Computed values

Crystal & Space group & Theory & Remark & E_form [eV/atom] \\
\hline
orthorhombic Ga3N2P & Amm2 & r²SCAN+D3(BJ) & - & -0.02 \\
tetragonal NbWCSi & P4/mmm & MS2 & doubtful: it includes the strain energy of another functional's geometry & 0.51 \\
tetragonal cesium neodymium oxide CsNdO2 & I4_1/amd & r²SCAN & doubtful: it includes the strain energy of another functional's geometry & -2.20 \\
NbTiSiGe & Pmmm & PET-MAD-S 1.6 (machine-learned potential) & - & -0.36 \\
orthorhombic gold(I) sulfate & Fddd & r²SCAN+D4 & - & -0.70 \\
orthorhombic magnesium calcium fluoride MgCaF4 & Cmmm & SevenNet-l3i5 (machine-learned potential) & - & -3.72 \\
tetragonal lanthanum yttrium aluminum oxide LaYAl2O6 & I-42m & SCAN & doubtful: it includes the strain energy of another functional's geometry & -3.71 \\
orthorhombic Pt-Fe compound Pt2Fe3 & Immm & GGA-PBEsol & doubtful: it includes the strain energy of another functional's geometry & -0.11 \\